DFT results

Crystal & Symmetry & Theory & R2SCAN gap with the coupling [eV] \\
\hline
C15H10BrClO & P-1 & r2SCAN + SOC & 2.22 \\
C$_{6}$H$_{4}$N$_{10}$S$_{2}$Zn & #15 & r2SCAN + SOC & 1.51 \\
C$_{24}$H$_{10}$Br$_{2}$F$_{8}$N$_{4}$ & #2 & r2SCAN + SOC & 2.07 \\
Li$_{3}$Sr$_{2}$YbBiSb$_{2}$ & #38 & r2SCAN + SOC & 0.00 \\
Zn4B2S6O25 & P-3 & r2SCAN + SOC & 5.61 \\
C$_{12}$H$_{8}$F$_{2}$OS & #2 & r2SCAN + SOC & 3.11 \\
KCaInCl$_{4}$ & #107 & r2SCAN + SOC & 3.80 \\
Ag$_{3}$SeF & #146 & r2SCAN + SOC & 0.62 \\